Formula & Space group & Theory & Electrons per atom (filled shells, La 5d) & Band centre from the Fermi level (filled shells, La 5d) [eV] & Electrons per atom (filled shells, La 4f) & Band centre from the Fermi level (filled shells, La 4f) [eV] & Electrons per atom (filled shells, Ni 3d) & Band centre from the Fermi level (filled shells, Ni 3d) [eV] \\
\hline
SrLaNi₂ & Amm2, orthorhombic & r2SCAN & 2.5 & -1.99 & 0.2 & -1.60 & 9.0 & -1.70 \\